Relaxed structures from a DFT study of SiH3SiH2 adsorbed on Si-terminated tetragonal MoSi2(112) precovered with 3.6 (Cp) per nm²

They can include metastable forms and reference structures, such as a clean host or a free molecule. Learned potentials proposed many of the starting structures, and made any amorphous part.

A slab (C30H35Mo32Si82), relaxed in rev-vdW-DF2 with the first 64 atoms held:
179
Lattice="12.8556 0 0 -0.0108 12.8556 0 0 0 27.5" pbc="T T F"
Si 0.033 0.033 6
Si 6.461 0.033 6
Si 3.244 3.247 6
Si 9.672 3.247 6
Si 0.028 6.461 6
Si 6.456 6.461 6
Si 3.239 9.675 6
Si 9.667 9.675 6
Si 4.03 0.817 6.673
Si 10.458 0.817 6.673
Si 0.814 4.031 6.673
Si 7.242 4.031 6.673
Si 4.025 7.245 6.673
Si 10.453 7.245 6.673
Si 0.808 10.459 6.673
Si 7.236 10.459 6.673
Mo 1.63 1.631 7.321
Mo 8.058 1.631 7.321
Mo 4.841 4.845 7.321
Mo 11.269 4.845 7.321
Mo 1.624 8.059 7.321
Mo 8.052 8.059 7.321
Mo 4.836 11.273 7.321
Mo 11.263 11.273 7.321
Si 5.657 2.445 7.968
Si 12.085 2.445 7.968
Si 2.44 5.659 7.968
Si 8.868 5.659 7.968
Si 5.652 8.873 7.968
Si 12.079 8.873 7.968
Si 2.435 12.087 7.968
Si 8.863 12.087 7.968
Si 0.015 0.015 8.641
Si 6.443 0.015 8.641
Si 3.226 3.229 8.641
Si 9.654 3.229 8.641
Si 0.01 6.443 8.641
Si 6.438 6.443 8.641
Si 3.221 9.657 8.641
Si 9.649 9.657 8.641
Mo 4.042 0.829 9.289
Mo 10.47 0.829 9.289
Mo 0.826 4.043 9.289
Mo 7.253 4.043 9.289
Mo 4.037 7.257 9.289
Mo 10.465 7.257 9.289
Mo 0.82 10.471 9.289
Mo 7.248 10.471 9.289
Si 1.642 1.643 9.937
Si 8.069 1.643 9.937
Si 4.853 4.857 9.937
Si 11.281 4.857 9.937
Si 1.636 8.071 9.937
Si 8.064 8.071 9.937
Si 4.847 11.285 9.937
Si 11.275 11.285 9.937
Si 5.639 2.427 10.609
Si 12.066 2.427 10.609
Si 2.422 5.641 10.609
Si 8.85 5.641 10.609
Si 5.633 8.855 10.609
Si 12.061 8.855 10.609
Si 2.417 12.069 10.609
Si 8.845 12.069 10.609
Mo 6.442 0.016 11.246
Mo 9.656 3.223 11.243
Mo 3.224 9.656 11.248
Mo 9.651 9.657 11.244
Mo 0.009 0.013 11.256
Mo 3.229 3.229 11.25
Mo 0.01 6.439 11.269
Mo 6.433 6.446 11.262
Si 7.23 10.451 11.84
Si 4.019 0.823 11.867
Si 10.446 0.818 11.866
Si 0.815 4.026 11.887
Si 7.238 4.018 11.865
Si 10.452 7.24 11.864
Si 4.015 7.25 11.886
Si 0.803 10.448 11.868
Si 4.848 4.838 12.736
Si 11.269 4.848 12.75
Si 8.067 8.052 12.745
Si 4.836 11.292 12.735
Si 11.27 11.266 12.746
Si 1.634 1.643 12.769
Si 8.073 1.639 12.776
Si 1.632 8.056 12.798
Mo 5.631 2.419 13.136
Mo 12.052 2.417 13.142
Mo 2.43 5.626 13.146
Mo 8.841 5.625 13.11
Mo 12.051 8.843 13.135
Mo 8.826 12.039 13.14
Mo 2.398 12.066 13.126
Mo 5.615 8.847 13.161
Si 0.053 0.035 13.843
Si 6.474 0.051 13.841
Si 3.284 3.239 13.848
Si 9.704 3.253 13.825
Si 9.701 9.647 13.848
Si 3.243 9.697 13.822
Si 0.043 6.447 13.873
Si 6.489 6.432 13.859
Si 7.236 10.394 14.289
Si 10.415 7.183 14.448
Si 4.08 0.665 14.471
Si 10.507 0.65 14.457
Si 0.876 3.897 14.491
Si 7.307 3.929 14.469
Si 4.122 7.056 14.515
Si 0.768 10.428 14.475
H 3.127 8.336 16.158
H 9.107 1.269 16.251
H 7.894 7.664 16.285
H 4.256 11.033 16.273
C 4.082 0.447 16.425
C 10.089 0.762 16.354
H 7 2.647 16.429
C 7.311 3.709 16.394
C 10.099 7.06 16.363
C 3.934 7.592 16.367
H 12.217 10.405 16.414
C 0.464 10.497 16.396
H 9.955 5.972 16.478
H 5.653 9.075 16.585
C 4.69 11.968 16.622
H 3.011 0.528 16.662
C 8.888 7.862 16.685
H 9.285 11.511 16.727
Si 1.34 3.443 16.779
H 5.283 4.689 16.832
H 1.027 8.331 16.832
H 0.634 12.718 16.849
H 1.178 1.96 16.929
H 11.412 2.519 16.926
H 9.523 3.438 16.888
C 4.989 1.378 17.121
H 2.787 3.733 17.055
C 8.587 3.937 17.119
C 6.337 4.594 17.092
C 5.035 8.315 17.06
C 1.169 9.38 17.076
C 0.965 11.709 17.084
C 9.933 12.318 17.066
C 11.058 1.522 17.18
H 4.806 2.445 17.22
H 2.559 6.003 17.231
H 12.178 7.27 17.244
C 11.16 7.644 17.205
C 5.87 12.13 17.295
C 3.401 6.668 17.4
C 6.059 0.677 17.608
C 9.237 8.826 17.588
H 6.565 11.335 17.569
C 10.646 8.692 17.91
H 8.566 9.571 18.017
C 1.988 9.894 18.038
C 1.856 11.338 18.046
H 11.517 4.622 18.135
C 8.372 4.824 18.128
C 6.985 5.238 18.104
C 11.428 0.759 18.242
H 6.907 1.091 18.155
C 10.72 12.341 18.176
C 5.084 7.897 18.352
Si 0.101 4.473 18.503
C 4.069 6.875 18.566
H 11.204 9.322 18.601
H 2.648 9.319 18.686
H 2.403 12.007 18.712
H 9.12 5.188 18.833
H 0.652 5.83 18.796
H 6.544 5.952 18.792
H 10.83 11.541 18.905
H 12.15 1.033 19.012
H 5.773 8.263 19.114
H 3.881 6.367 19.512
H 0.188 3.648 19.748

A slab (C30H35Mo32Si82), relaxed in rev-vdW-DF2 with the first 64 atoms held:
179
Lattice="12.8556 0 0 -0.0108 12.8556 0 0 0 27.5" pbc="T T F"
Si 0.033 0.033 6
Si 6.461 0.033 6
Si 3.244 3.247 6
Si 9.672 3.247 6
Si 0.028 6.461 6
Si 6.456 6.461 6
Si 3.239 9.675 6
Si 9.667 9.675 6
Si 4.03 0.817 6.673
Si 10.458 0.817 6.673
Si 0.814 4.031 6.673
Si 7.242 4.031 6.673
Si 4.025 7.245 6.673
Si 10.453 7.245 6.673
Si 0.808 10.459 6.673
Si 7.236 10.459 6.673
Mo 1.63 1.631 7.321
Mo 8.058 1.631 7.321
Mo 4.841 4.845 7.321
Mo 11.269 4.845 7.321
Mo 1.624 8.059 7.321
Mo 8.052 8.059 7.321
Mo 4.836 11.273 7.321
Mo 11.263 11.273 7.321
Si 5.657 2.445 7.968
Si 12.085 2.445 7.968
Si 2.44 5.659 7.968
Si 8.868 5.659 7.968
Si 5.652 8.873 7.968
Si 12.079 8.873 7.968
Si 2.435 12.087 7.968
Si 8.863 12.087 7.968
Si 0.015 0.015 8.641
Si 6.443 0.015 8.641
Si 3.226 3.229 8.641
Si 9.654 3.229 8.641
Si 0.01 6.443 8.641
Si 6.438 6.443 8.641
Si 3.221 9.657 8.641
Si 9.649 9.657 8.641
Mo 4.042 0.829 9.289
Mo 10.47 0.829 9.289
Mo 0.826 4.043 9.289
Mo 7.253 4.043 9.289
Mo 4.037 7.257 9.289
Mo 10.465 7.257 9.289
Mo 0.82 10.471 9.289
Mo 7.248 10.471 9.289
Si 1.642 1.643 9.937
Si 8.069 1.643 9.937
Si 4.853 4.857 9.937
Si 11.281 4.857 9.937
Si 1.636 8.071 9.937
Si 8.064 8.071 9.937
Si 4.847 11.285 9.937
Si 11.275 11.285 9.937
Si 5.639 2.427 10.609
Si 12.066 2.427 10.609
Si 2.422 5.641 10.609
Si 8.85 5.641 10.609
Si 5.633 8.855 10.609
Si 12.061 8.855 10.609
Si 2.417 12.069 10.609
Si 8.845 12.069 10.609
Mo 3.225 3.231 11.237
Mo 0.01 6.445 11.241
Mo 3.219 9.652 11.249
Mo 0.01 0.02 11.253
Mo 6.442 0.014 11.258
Mo 9.658 3.227 11.257
Mo 6.434 6.442 11.257
Mo 9.649 9.658 11.265
Si 0.811 4.022 11.841
Si 4.03 0.805 11.865
Si 10.458 0.812 11.865
Si 7.23 4.031 11.865
Si 4.012 7.245 11.866
Si 10.446 7.248 11.864
Si 0.808 10.447 11.884
Si 7.231 10.457 11.872
Si 1.644 1.623 12.748
Si 8.051 1.63 12.745
Si 11.263 4.861 12.731
Si 4.853 4.851 12.758
Si 1.636 8.069 12.774
Si 8.053 8.068 12.767
Si 4.839 11.277 12.787
Si 11.26 11.281 12.756
Mo 5.629 2.418 13.126
Mo 2.404 5.615 13.14
Mo 8.836 5.634 13.131
Mo 5.625 8.845 13.13
Mo 12.047 8.849 13.144
Mo 2.406 12.057 13.119
Mo 8.836 12.069 13.145
Mo 12.048 2.413 13.169
Si 3.265 3.252 13.815
Si 9.649 3.257 13.837
Si 0.025 6.495 13.83
Si 3.244 9.684 13.842
Si 0.031 0.044 13.862
Si 6.447 0.056 13.86
Si 6.472 6.464 13.853
Si 9.671 9.685 13.876
Si 0.736 4.045 14.294
Si 10.354 0.834 14.473
Si 3.883 0.888 14.466
Si 7.216 3.973 14.465
Si 10.463 7.149 14.456
Si 4.043 7.154 14.461
Si 7.189 10.445 14.462
Si 0.702 10.497 14.491
H 10.547 4.681 16.193
H 2.514 0.292 16.319
H 2.579 7.256 16.305
C 3.475 0.828 16.386
C 10.551 0.789 16.448
C 6.969 3.958 16.386
H 5.867 4.058 16.413
C 10.606 6.931 16.397
C 3.671 7.09 16.371
C 7.069 10.367 16.414
H 11.406 11.547 16.448
H 5.979 10.28 16.54
H 7.097 1.704 16.631
H 3.625 4.827 16.637
C 11.095 5.543 16.559
H 7.575 8.162 16.566
C 11.569 12.606 16.641
H 9.576 7.113 16.735
H 1.731 8.784 16.726
H 9.526 0.564 16.769
H 2.649 2.91 16.782
Si 1.344 10.214 16.783
C 11.18 2.03 16.921
C 7.819 9.175 16.878
C 7.434 2.677 16.98
H 10.668 2.982 16.979
C 3.992 5.783 17.003
H 7.517 6.066 17.029
C 11.661 7.76 17.011
H 2.627 10.971 16.962
H 4.81 11.938 16.956
H 7.371 12.53 17.038
C 12.725 0.364 17.093
C 3.366 2.141 17.066
H 11.608 8.845 17.069
H 4.31 9.16 17.059
C 7.703 11.498 17.128
C 4.51 0.102 17.163
C 7.659 4.999 17.18
C 12.316 5.569 17.169
C 4.371 8.085 17.215
C 12.476 1.77 17.27
H 0.811 12.743 17.315
H 0.083 4.707 17.407
C 12.666 6.945 17.452
H 0.355 2.484 17.637
C 8.798 9.581 17.739
H 0.732 7.258 17.941
C 8.725 11.021 17.892
C 8.283 2.954 18.008
C 4.261 2.183 18.092
C 8.428 4.396 18.13
C 4.796 6.007 18.079
C 4.972 0.918 18.151
C 5.042 7.434 18.204
H 9.518 8.941 18.246
H 9.394 11.611 18.518
H 8.789 2.225 18.642
H 5.217 5.25 18.739
H 4.42 3.018 18.773
H 5.749 0.673 18.875
H 9.063 4.9 18.859
Si 0.295 10.425 18.904
H 11.659 10.451 18.893
H 5.666 7.897 18.968
H 0.788 11.657 19.589
H 0.731 9.238 19.705

A slab (C30H35Mo32Si82), relaxed in rev-vdW-DF2 with the first 64 atoms held:
179
Lattice="12.8556 0 0 -0.0108 12.8556 0 0 0 27.5" pbc="T T F"
Si 0.033 0.033 6
Si 6.461 0.033 6
Si 3.244 3.247 6
Si 9.672 3.247 6
Si 0.028 6.461 6
Si 6.456 6.461 6
Si 3.239 9.675 6
Si 9.667 9.675 6
Si 4.03 0.817 6.673
Si 10.458 0.817 6.673
Si 0.814 4.031 6.673
Si 7.242 4.031 6.673
Si 4.025 7.245 6.673
Si 10.453 7.245 6.673
Si 0.808 10.459 6.673
Si 7.236 10.459 6.673
Mo 1.63 1.631 7.321
Mo 8.058 1.631 7.321
Mo 4.841 4.845 7.321
Mo 11.269 4.845 7.321
Mo 1.624 8.059 7.321
Mo 8.052 8.059 7.321
Mo 4.836 11.273 7.321
Mo 11.263 11.273 7.321
Si 5.657 2.445 7.968
Si 12.085 2.445 7.968
Si 2.44 5.659 7.968
Si 8.868 5.659 7.968
Si 5.652 8.873 7.968
Si 12.079 8.873 7.968
Si 2.435 12.087 7.968
Si 8.863 12.087 7.968
Si 0.015 0.015 8.641
Si 6.443 0.015 8.641
Si 3.226 3.229 8.641
Si 9.654 3.229 8.641
Si 0.01 6.443 8.641
Si 6.438 6.443 8.641
Si 3.221 9.657 8.641
Si 9.649 9.657 8.641
Mo 4.042 0.829 9.289
Mo 10.47 0.829 9.289
Mo 0.826 4.043 9.289
Mo 7.253 4.043 9.289
Mo 4.037 7.257 9.289
Mo 10.465 7.257 9.289
Mo 0.82 10.471 9.289
Mo 7.248 10.471 9.289
Si 1.642 1.643 9.937
Si 8.069 1.643 9.937
Si 4.853 4.857 9.937
Si 11.281 4.857 9.937
Si 1.636 8.071 9.937
Si 8.064 8.071 9.937
Si 4.847 11.285 9.937
Si 11.275 11.285 9.937
Si 5.639 2.427 10.609
Si 12.066 2.427 10.609
Si 2.422 5.641 10.609
Si 8.85 5.641 10.609
Si 5.633 8.855 10.609
Si 12.061 8.855 10.609
Si 2.417 12.069 10.609
Si 8.845 12.069 10.609
Mo 6.445 0.016 11.246
Mo 3.229 3.228 11.248
Mo 3.225 9.653 11.249
Mo 9.652 9.657 11.242
Mo 0.009 0.011 11.256
Mo 9.652 3.224 11.258
Mo 0.008 6.436 11.268
Mo 6.434 6.447 11.253
Si 7.233 10.45 11.841
Si 4.017 0.819 11.868
Si 10.445 0.821 11.868
Si 0.816 4.024 11.886
Si 7.24 4.016 11.865
Si 4.014 7.248 11.881
Si 10.449 7.241 11.865
Si 0.805 10.447 11.866
Si 4.851 4.837 12.732
Si 8.076 8.059 12.747
Si 4.834 11.29 12.737
Si 11.274 11.265 12.741
Si 1.636 1.642 12.774
Si 8.075 1.634 12.781
Si 11.263 4.841 12.755
Si 1.63 8.052 12.794
Mo 5.63 2.413 13.13
Mo 12.05 2.415 13.14
Mo 2.431 5.623 13.148
Mo 8.833 5.631 13.122
Mo 12.053 8.842 13.13
Mo 8.831 12.038 13.14
Mo 2.403 12.059 13.125
Mo 5.618 8.847 13.157
Si 0.069 0.027 13.846
Si 6.474 0.048 13.838
Si 3.284 3.236 13.848
Si 6.485 6.453 13.831
Si 3.244 9.677 13.826
Si 9.708 9.65 13.849
Si 9.688 3.257 13.865
Si 0.045 6.44 13.869
Si 7.227 10.407 14.291
Si 10.55 0.624 14.448
Si 4.09 0.666 14.483
Si 0.877 3.884 14.486
Si 7.205 3.988 14.462
Si 4.134 7.049 14.511
Si 10.447 7.178 14.45
Si 0.791 10.401 14.473
H 4.248 10.943 16.09
H 9.212 1.261 16.237
C 10.175 0.723 16.339
H 8.044 8.014 16.272
H 3.189 8.154 16.332
C 3.973 0.333 16.407
H 5.779 3.985 16.396
C 6.884 3.995 16.383
C 10.138 7.096 16.369
C 4.06 7.467 16.404
H 12.251 10.291 16.415
C 0.497 10.384 16.398
H 2.878 0.34 16.538
H 9.853 6.036 16.483
H 5.679 9.058 16.595
C 4.574 11.844 16.604
H 7.29 1.779 16.654
C 9.042 8.045 16.706
H 1.063 8.194 16.67
H 9.366 11.473 16.685
Si 1.341 3.35 16.754
H 1.137 1.871 16.862
H 11.429 2.502 16.949
C 7.538 2.793 16.955
H 2.803 3.581 17.001
H 7.206 6.159 16.971
C 5.209 8.175 17.023
C 1.212 9.223 16.989
C 10.004 12.279 17.042
H 0.662 12.567 17.004
C 7.486 5.122 17.123
C 11.129 1.481 17.175
H 2.966 5.641 17.2
C 11.259 7.518 17.232
C 1.001 11.546 17.164
C 3.77 6.355 17.343
H 12.224 7.02 17.26
C 4.7 1.201 17.362
H 4.497 2.26 17.505
C 5.562 11.943 17.54
C 9.499 8.918 17.651
C 8.43 3.189 17.908
H 6.192 11.126 17.895
C 5.633 0.453 18.019
C 8.396 4.635 18.013
C 10.874 8.592 17.977
C 2.044 9.672 17.974
H 8.925 9.729 18.101
C 1.906 11.112 18.087
C 11.485 0.715 18.243
C 5.533 7.548 18.188
C 10.781 12.295 18.16
H 11.603 4.552 18.254
C 4.644 6.414 18.385
H 9.08 2.535 18.489
Si 0.206 4.398 18.533
H 2.72 9.059 18.572
H 9.009 5.229 18.692
H 11.499 9.125 18.694
H 6.329 0.82 18.773
H 0.792 5.753 18.771
H 2.464 11.737 18.785
H 6.339 7.832 18.866
H 10.89 11.486 18.882
H 12.182 0.992 19.034
H 4.684 5.728 19.231
H 0.369 3.588 19.78

A slab (C30H35Mo32Si82), relaxed in rev-vdW-DF2 with the first 64 atoms held:
179
Lattice="12.8556 0 0 -0.0108 12.8556 0 0 0 27.5" pbc="T T F"
Si 0.033 0.033 6
Si 6.461 0.033 6
Si 3.244 3.247 6
Si 9.672 3.247 6
Si 0.028 6.461 6
Si 6.456 6.461 6
Si 3.239 9.675 6
Si 9.667 9.675 6
Si 4.03 0.817 6.673
Si 10.458 0.817 6.673
Si 0.814 4.031 6.673
Si 7.242 4.031 6.673
Si 4.025 7.245 6.673
Si 10.453 7.245 6.673
Si 0.808 10.459 6.673
Si 7.236 10.459 6.673
Mo 1.63 1.631 7.321
Mo 8.058 1.631 7.321
Mo 4.841 4.845 7.321
Mo 11.269 4.845 7.321
Mo 1.624 8.059 7.321
Mo 8.052 8.059 7.321
Mo 4.836 11.273 7.321
Mo 11.263 11.273 7.321
Si 5.657 2.445 7.968
Si 12.085 2.445 7.968
Si 2.44 5.659 7.968
Si 8.868 5.659 7.968
Si 5.652 8.873 7.968
Si 12.079 8.873 7.968
Si 2.435 12.087 7.968
Si 8.863 12.087 7.968
Si 0.015 0.015 8.641
Si 6.443 0.015 8.641
Si 3.226 3.229 8.641
Si 9.654 3.229 8.641
Si 0.01 6.443 8.641
Si 6.438 6.443 8.641
Si 3.221 9.657 8.641
Si 9.649 9.657 8.641
Mo 4.042 0.829 9.289
Mo 10.47 0.829 9.289
Mo 0.826 4.043 9.289
Mo 7.253 4.043 9.289
Mo 4.037 7.257 9.289
Mo 10.465 7.257 9.289
Mo 0.82 10.471 9.289
Mo 7.248 10.471 9.289
Si 1.642 1.643 9.937
Si 8.069 1.643 9.937
Si 4.853 4.857 9.937
Si 11.281 4.857 9.937
Si 1.636 8.071 9.937
Si 8.064 8.071 9.937
Si 4.847 11.285 9.937
Si 11.275 11.285 9.937
Si 5.639 2.427 10.609
Si 12.066 2.427 10.609
Si 2.422 5.641 10.609
Si 8.85 5.641 10.609
Si 5.633 8.855 10.609
Si 12.061 8.855 10.609
Si 2.417 12.069 10.609
Si 8.845 12.069 10.609
Mo 0.016 0.017 11.241
Mo 3.224 3.224 11.249
Mo 3.22 9.658 11.237
Mo 6.439 0.014 11.258
Mo 9.655 3.229 11.265
Mo 0.004 6.448 11.253
Mo 6.437 6.441 11.258
Mo 9.652 9.654 11.257
Si 0.805 10.45 11.841
Si 4.018 0.817 11.866
Si 10.451 0.82 11.864
Si 0.813 4.019 11.883
Si 7.236 4.029 11.872
Si 4.025 7.233 11.864
Si 10.453 7.239 11.864
Si 7.224 10.46 11.865
Si 1.639 8.05 12.747
Si 8.046 8.057 12.745
Si 11.259 11.288 12.73
Si 1.642 1.641 12.774
Si 8.058 1.639 12.768
Si 4.844 4.848 12.787
Si 11.266 4.853 12.757
Si 4.848 11.278 12.761
Mo 5.63 2.416 13.13
Mo 12.053 2.42 13.144
Mo 2.412 5.629 13.118
Mo 8.841 5.64 13.145
Mo 5.624 8.845 13.125
Mo 2.399 12.042 13.14
Mo 8.832 12.061 13.131
Mo 12.042 8.84 13.17
Si 0.034 0.065 13.829
Si 3.25 3.254 13.842
Si 3.261 9.677 13.815
Si 9.647 9.681 13.837
Si 6.48 0.034 13.855
Si 9.679 3.254 13.876
Si 0.027 6.47 13.861
Si 6.443 6.481 13.86
Si 0.736 10.467 14.296
Si 4.055 0.72 14.462
Si 10.478 0.71 14.457
Si 7.204 4.006 14.462
Si 0.713 4.064 14.49
Si 3.886 7.31 14.466
Si 10.356 7.253 14.472
Si 7.226 10.383 14.464
H 10.552 11.1 16.201
H 2.591 0.812 16.312
H 2.507 6.715 16.308
C 10.619 0.495 16.398
C 3.684 0.648 16.373
C 7.078 3.927 16.414
H 11.426 5.111 16.442
C 3.471 7.245 16.384
C 10.545 7.202 16.448
C 6.975 10.363 16.383
H 5.879 10.509 16.406
H 5.986 3.846 16.537
H 7.57 1.718 16.569
C 11.582 6.17 16.639
H 7.006 8.103 16.6
H 3.637 11.238 16.621
C 11.098 11.963 16.564
H 9.589 0.68 16.735
H 1.743 2.348 16.72
Si 1.358 3.778 16.781
H 9.522 6.967 16.763
H 2.651 9.328 16.791
C 7.821 2.731 16.879
C 11.164 8.445 16.928
C 11.673 1.327 17.011
H 2.641 4.533 16.959
H 4.804 5.489 16.952
H 7.391 6.089 17.038
C 7.382 9.056 16.963
H 10.643 9.393 16.989
C 4.003 12.193 16.992
H 11.619 2.412 17.068
H 4.321 2.713 17.074
C 7.716 5.055 17.128
C 12.721 6.79 17.096
C 3.361 8.553 17.075
H 7.605 12.438 17.058
C 4.386 1.638 17.22
C 4.494 6.508 17.166
C 7.702 11.364 17.197
C 12.319 11.993 17.174
H 0.821 6.32 17.318
C 12.461 8.193 17.279
H 0.087 11.132 17.415
C 12.679 0.513 17.455
C 8.802 3.132 17.74
H 0.334 8.912 17.65
H 0.743 0.828 17.944
C 8.736 4.572 17.893
C 8.234 9.284 18.001
C 4.242 8.58 18.113
C 8.437 10.718 18.143
C 4.817 12.409 18.062
C 5.069 0.98 18.197
H 9.518 2.488 18.248
C 4.946 7.31 18.169
H 9.409 5.159 18.518
H 8.703 8.527 18.629
H 5.247 11.647 18.711
H 4.396 9.408 18.804
Si 0.31 3.991 18.903
H 11.675 4.017 18.892
H 5.713 7.055 18.899
H 9.086 11.186 18.883
H 5.698 1.439 18.96
H 0.804 5.224 19.585
H 0.747 2.806 19.705

A slab (C30H30Mo32Si80), relaxed in rev-vdW-DF2 with the first 64 atoms held:
172
Lattice="12.8556 0 0 -0.0108 12.8556 0 0 0 27.5" pbc="T T F"
Si 0.033 0.033 6
Si 6.461 0.033 6
Si 3.244 3.247 6
Si 9.672 3.247 6
Si 0.028 6.461 6
Si 6.456 6.461 6
Si 3.239 9.675 6
Si 9.667 9.675 6
Si 4.03 0.817 6.673
Si 10.458 0.817 6.673
Si 0.814 4.031 6.673
Si 7.242 4.031 6.673
Si 4.025 7.245 6.673
Si 10.453 7.245 6.673
Si 0.808 10.459 6.673
Si 7.236 10.459 6.673
Mo 1.63 1.631 7.321
Mo 8.058 1.631 7.321
Mo 4.841 4.845 7.321
Mo 11.269 4.845 7.321
Mo 1.624 8.059 7.321
Mo 8.052 8.059 7.321
Mo 4.836 11.273 7.321
Mo 11.263 11.273 7.321
Si 5.657 2.445 7.968
Si 12.085 2.445 7.968
Si 2.44 5.659 7.968
Si 8.868 5.659 7.968
Si 5.652 8.873 7.968
Si 12.079 8.873 7.968
Si 2.435 12.087 7.968
Si 8.863 12.087 7.968
Si 0.015 0.015 8.641
Si 6.443 0.015 8.641
Si 3.226 3.229 8.641
Si 9.654 3.229 8.641
Si 0.01 6.443 8.641
Si 6.438 6.443 8.641
Si 3.221 9.657 8.641
Si 9.649 9.657 8.641
Mo 4.042 0.829 9.289
Mo 10.47 0.829 9.289
Mo 0.826 4.043 9.289
Mo 7.253 4.043 9.289
Mo 4.037 7.257 9.289
Mo 10.465 7.257 9.289
Mo 0.82 10.471 9.289
Mo 7.248 10.471 9.289
Si 1.642 1.643 9.937
Si 8.069 1.643 9.937
Si 4.853 4.857 9.937
Si 11.281 4.857 9.937
Si 1.636 8.071 9.937
Si 8.064 8.071 9.937
Si 4.847 11.285 9.937
Si 11.275 11.285 9.937
Si 5.639 2.427 10.609
Si 12.066 2.427 10.609
Si 2.422 5.641 10.609
Si 8.85 5.641 10.609
Si 5.633 8.855 10.609
Si 12.061 8.855 10.609
Si 2.417 12.069 10.609
Si 8.845 12.069 10.609
Mo 0.015 0.023 11.241
Mo 3.224 3.231 11.238
Mo 0.01 6.451 11.24
Mo 3.219 9.658 11.239
Mo 6.441 0.016 11.26
Mo 9.66 3.226 11.269
Mo 6.436 6.443 11.26
Mo 9.655 9.654 11.268
Si 0.806 4.024 11.837
Si 0.801 10.452 11.838
Si 4.034 0.805 11.863
Si 10.454 0.814 11.864
Si 7.231 4.032 11.872
Si 4.028 7.234 11.861
Si 10.448 7.242 11.865
Si 7.226 10.46 11.87
Si 1.644 1.628 12.731
Si 1.638 8.055 12.728
Si 8.05 1.631 12.762
Si 4.853 4.857 12.772
Si 11.262 4.861 12.756
Si 8.045 8.06 12.764
Si 4.847 11.284 12.776
Si 11.257 11.289 12.756
Mo 5.622 2.419 13.13
Mo 2.398 5.622 13.14
Mo 8.841 5.637 13.144
Mo 5.619 8.847 13.127
Mo 2.393 12.049 13.141
Mo 8.835 12.065 13.142
Mo 12.055 2.409 13.174
Mo 12.049 8.837 13.173
Si 0.014 0.046 13.84
Si 3.259 3.269 13.812
Si 0.011 6.475 13.839
Si 3.254 9.691 13.815
Si 6.449 0.059 13.868
Si 9.653 3.25 13.867
Si 6.444 6.485 13.868
Si 9.649 9.678 13.866
Si 0.755 4.032 14.287
Si 0.751 10.458 14.288
Si 10.415 0.763 14.478
Si 3.828 0.928 14.464
Si 7.18 4.012 14.467
Si 10.418 7.186 14.482
Si 3.849 7.336 14.459
Si 7.175 10.445 14.462
H 2.311 0.604 16.28
H 2.3 7.194 16.259
C 10.649 0.658 16.437
C 3.369 0.903 16.376
C 7.001 3.983 16.408
H 11.222 4.885 16.41
C 10.676 7.093 16.44
C 3.391 7.328 16.365
C 6.994 10.381 16.402
H 11.159 11.301 16.394
H 5.905 4.084 16.494
H 5.894 10.41 16.486
H 7.137 1.728 16.642
C 11.534 5.902 16.639
H 7.249 8.134 16.606
C 11.48 12.313 16.635
H 4.007 5.167 16.731
H 9.609 0.596 16.787
H 9.644 7.022 16.807
H 4.283 11.729 16.836
C 11.477 1.772 16.935
C 7.52 2.7 16.945
H 3.062 3.106 16.857
C 11.497 8.219 16.923
C 7.58 9.121 16.924
H 11.161 9.252 16.944
H 3.418 9.532 16.934
H 11.15 2.809 16.959
H 7.624 6.087 16.986
C 4.098 6.208 17.036
H 7.502 12.509 17.012
C 3.584 2.179 17.094
C 7.775 5.02 17.125
C 12.746 6.311 17.133
C 3.791 8.527 17.133
C 7.706 11.448 17.141
C 12.692 12.706 17.141
C 4.221 12.786 17.091
C 12.693 1.287 17.326
C 12.721 7.748 17.308
H 0.738 5.664 17.362
H 0.675 12.048 17.373
H 0.671 1.874 17.709
H 0.695 8.348 17.684
C 8.532 9.431 17.849
C 8.495 2.972 17.858
C 8.66 4.412 17.964
C 4.865 6.716 18.043
C 8.617 10.876 17.977
C 4.912 0.587 18.074
C 4.505 1.981 18.079
C 4.668 8.153 18.108
H 9.069 2.241 18.428
H 9.138 8.724 18.414
H 9.385 4.909 18.608
H 9.31 11.402 18.633
H 5.645 0.147 18.749
H 5.531 6.147 18.692
H 4.891 2.738 18.762
H 5.161 8.817 18.819
